Computed values

ωB97M-V//ωB97X-D3(BJ) predicts that gaseous MgMe(OH) (name: hydroxo(methyl)magnesium) (remark: not checked against measurements) has a vertical ionization energy of 9.83 eV, an adiabatic ionization energy of 9.04 eV, an adiabatic electron affinity of 0.05 eV and an anion vertical detachment energy of 0.49 eV.
PBE0-D3(BJ)//ωB97X-D3(BJ) gives gaseous AlH2Me (name: dihydrido(methyl)aluminium) a vertical ionization energy of 10.34 eV and an adiabatic ionization energy of 9.44 eV.
CCSD(T)//ωB97X-D3(BJ) gives gaseous SiF(NMe2) (name: (dimethylamido)fluorosilicon) (remark: not checked against measurements) a vertical ionization energy of 9.36 eV and an adiabatic ionization energy of 8.90 eV.
ωB97M-V//ωB97X-D3(BJ) gives gaseous RhH2F (name: fluorodihydridorhodium) (remark: not checked against measurements; a species has a lower, rearranged form) a vertical ionization energy of 10.07 eV, a vertical electron affinity of 0.96 eV and an adiabatic electron affinity of 2.21 eV.